{"compound": "CH3CH(CH2)CH3/γ-TiAl(110) (Al-terminated)", "system": "cell cross-section 1.37 nm^2", "method": "r²SCAN+rVV10//rev-vdW-DF2", "remark": "not checked against measurements; the surface itself rearranges; the slab's lower magnetic state isn't used", "mean formation energy per adsorbate (1.5 per nm², against CH4(g) and H2(g)) [eV]": 2.59, "mean formation energy per adsorbate (2.2 per nm², against CH4(g) and H2(g)) [eV]": 2.59, "mean formation energy per adsorbate (2.9 per nm², against CH4(g) and H2(g)) [eV]": 2.60, "mean formation energy per adsorbate (3.7 per nm², against CH4(g) and H2(g)) [eV]": 2.58, "mean formation energy per adsorbate (4.4 per nm², against CH4(g) and H2(g)) [eV]": 2.62, "mean formation energy per adsorbate (5.1 per nm², against CH4(g) and H2(g)) [eV]": 2.78}
{"compound": "B adlayer on the Mo(111) surface", "system": "cell cross-section 1.2 nm^2", "method": "r²SCAN+rVV10//rev-vdW-DF2", "remark": "the surface itself rearranges", "mean formation energy per adsorbate (14.1 per nm², against BH3(g) and H2(g)) [eV]": -1.79}
{"compound": "adlayer of Cp on Si-terminated tetragonal WSi2(112)", "system": "cell cross-section 1.66 nm^2", "method": "r²SCAN+rVV10//rev-vdW-DF2", "remark": "not checked against measurements", "mean formation energy per adsorbate (4.2 per nm², against CH4(g) and H2(g)) [eV]": 5.92, "mean formation energy per adsorbate (4.8 per nm², against CH4(g) and H2(g)) [eV]": 6.08}
{"compound": "atomic H adlayer on Al/Co-terminated CoAl(110)", "system": "cell cross-section 0.91 nm^2", "method": "rev-vdW-DF2", "remark": "not checked against measurements", "mean formation energy per adsorbate (1.1 per nm², against H2(g)) [eV]": -0.74, "mean formation energy per adsorbate (4.4 per nm², against H2(g)) [eV]": -0.73, "mean formation energy per adsorbate (6.6 per nm², against H2(g)) [eV]": -0.70, "mean formation energy per adsorbate (8.8 per nm², against H2(g)) [eV]": -0.68, "mean formation energy per adsorbate (13.2 per nm², against H2(g)) [eV]": -0.53, "mean formation energy per adsorbate (15.4 per nm², against H2(g)) [eV]": -0.47}